DFT results

Q: What does r²SCAN+SOC give for the (110) surface of Ta₅Mo₄ in I4/mmm, No. 139 (20.4-Å-thick slab)?
A: The workfunction is 4.77 eV.

Task: estimate the DFT (r2SCAN) result for the (110) surface of Ta₅Ru₃ in P4/mmm, No. 123 (11.2-Å-thick slab).
Answer: workfunction 4.49 eV

Task: estimate the r²SCAN+rVV10 result for the (110) surface of NbCoCuIn in F-43m (4.3 Å film).
Answer: workfunction 4.51 eV

Task: estimate the vdW-DF-cx result for the (101) surface of CuGa₂Te₄ in I4̄2m, No. 121 (15.5-Å-thick slab).
Answer: workfunction 5.02 eV

Task: estimate the DFT (LDA) result for the (100) surface of Y₂Pd₂Cu₃ in C2/m, No. 12 (4.4-Å-thick slab).
Answer: workfunction 3.14 eV

Q: What does DFT (LDA) give for the (112̄0) surface of ZrInSeS in R3m, No. 160 (7.2-Å-thick slab)?
A: The workfunction is 4.23 eV.

Task: estimate the DFT (LDA) result for the (100) surface of Ti4Fe in I4/m (3.5 Å film).
Answer: workfunction 3.41 eV

Q: What does HISS give for the (100) surface of SrAgZn2In in Imm2 (4.3 Å film)?
A: The workfunction is 3.44 eV.

Q: What does DFT (r2SCAN) give for the (101̄0) surface of CaMgCu in P6̄2m, No. 189 (19.5-Å-thick slab)?
A: The workfunction is 2.79 eV.

Task: estimate the r²SCAN+SOC result for the (101̄1) surface of Pt₇Ag₆ in R3̄m, No. 166 (13.5-Å-thick slab).
Answer: workfunction 4.73 eV

Q: What does HISS give for the (110) surface of AgIn₅ in P4/mmm, No. 123 (9.2-Å-thick slab)?
A: The workfunction is 4.09 eV.

Q: What does DFT (LDA) give for the (0001) surface of WNi₃ in P6₃/mmc, No. 194 (6.3-Å-thick slab)?
A: The workfunction is 5.18 eV.

Q: What does DFT (r2SCAN) give for the (100) surface of Mo2CoNi in I4/mmm (7.4 Å film)?
A: The workfunction is 4.35 eV.

Q: What does mBEEF give for the (11-20) surface of BaAg2 in P6/mmm (9.6 Å film)?
A: The workfunction is 2.91 eV.

Q: What does hybrid DFT (HSE06) give for the (001) surface of Y₃Co in Pnma, No. 62 (9.3-Å-thick slab)?
A: The workfunction is 3.28 eV.

Task: estimate the hybrid DFT (HSE06) result for the (100) surface of MoNi₈ in I4/mmm, No. 139 (14.9-Å-thick slab) (remark: doubtful: the cells may be in different spin or electronic states, so their differences needn't come from the stated change).
Answer: workfunction 4.76 eV

Q: What does r²SCAN+rVV10 give for the (101) surface of Au5Ag4Ge in P4/mmm (11.4 Å film)?
A: The workfunction is 4.69 eV.

Task: estimate the r²SCAN+D3(BJ) result for a sheet of HfTaSSe3 in Pm (1 layer).
Answer: workfunction 5.00 eV

Task: estimate the DFT (r2SCAN) result for the (10-10) surface of VIrGa in P-62m (12.4 Å film).
Answer: workfunction 4.63 eV

Q: What does r²SCAN+rVV10 give for the (11-20) surface of AuCoO2 in R-3m (10.0 Å film)?
A: The workfunction is 4.94 eV.

Task: estimate the DFT (r2SCAN) result for the (10-10) surface of Hf6PtTe2 in P-62m (13.2 Å film).
Answer: workfunction 3.89 eV

Q: What does hybrid DFT (HSE06) give for the (110) surface of CoGaGe in F-43m (9.8 Å film)?
A: The workfunction is 4.72 eV.

Q: What does rVV10 give for a sheet of TaBSe in R-3m (1 layer) (remark: doubtful)?
A: The workfunction is 4.81 eV.

Q: What does SG4 give for the (11-20) surface of LuLaO2 in R-3m (5.1 Å film)?
A: The workfunction is 2.73 eV.

Q: What does hybrid DFT (HSE06) give for the (112̄0) surface of Ta₂WN₃ in P6̄m2, No. 187 (4.4-Å-thick slab)?
A: The workfunction is 4.08 eV.

Q: What does DFT (LDA) give for the (11-20) surface of TiCuAl2 in R-3m (7.1 Å film)?
A: The workfunction is 4.00 eV.

Task: estimate the hybrid DFT (HSE06) result for a (010) film of Sc5HfZn6 (about 14 Å thick ({110} on the underlying cubic axes), with Lu for the outermost Sc).
Answer: workfunction 3.65 eV

Q: What does AM05 give for a (001) thin film of MgV₅Ru₆ (slab thickness ca. 13 Å, Miller indices {110} in the underlying cubic lattice, Os substitution at the outermost Ru positions)?
A: The workfunction is 4.68 eV.

Task: estimate the DFT (PBEsol) result for the (112̄0) surface of CoAg₂Al₂ in R3m, No. 160 (4.2-Å-thick slab).
Answer: workfunction 4.40 eV

Q: What does MVS give for an ultrathin sheet of 1T-NbTe₂ (1-layer slab)?
A: The workfunction is 4.88 eV.

Task: estimate the DFT (PBEsol) result for the (110) surface of Ti4CuZn in P4/mmm (6.2 Å film).
Answer: workfunction 4.03 eV

Task: estimate the DFT (r2SCAN) result for the (110) surface of HfZrBi in I4mm, No. 107 (10.6-Å-thick slab).
Answer: workfunction 3.78 eV